Crystal	Symmetry	Theory	Formation energy per atom [eV atom⁻¹]
Ni6CuB3	P63mc	PBE	-0.21
Mo₉P	P4/m, tetragonal	PBE	-0.01
AgSbP2S6	P-31c	r2SCAN+rVV10	-0.29
KVMoO6	P1	r2SCAN+rVV10	-2.33